DFT results

Ni$_{10}$SiGe (space group P$\bar{1}$) by WC (remark: doubtful: it includes the strain energy of another functional's geometry) => excess enthalpy over a mechanical mixture of C2/m Ni$_{5}$Si and C2/m Ni$_{5}$Ge 0.906 meV per atom